formula  symmetry  theory  tuned short-range exact-exchange admixture [%]  spread Ω of the Wannier function used in the optimal tuning [Å²]
ZrO2  P42/nmc  an optimally tuned hybrid (PBE-based)  24.2  1.19
TlSrF3  P4/nmm, No. 129  an optimally tuned hybrid (PBE-based)  37.2  3.05
BaSi3P2Se4  C2, No. 5  an optimally tuned hybrid (PBE-based)  34.4  2.65
strontium azide  I422, No. 97  an optimally tuned hybrid (PBE-based)  40.2  2.49
defect chalcopyrite cadmium indium telluride  -  an optimally tuned hybrid (PBE-based)  30.3  3.47
lithium barium phosphate  P6_3, No. 173  an optimally tuned hybrid (PBE-based)  35.4  1.96
SrAlSiN3  Cc, No. 9  an optimally tuned hybrid (PBE-based)  24.9  1.71
ScHf3N5  Cm, No. 8  an optimally tuned hybrid (PBE-based)  12.8  2.22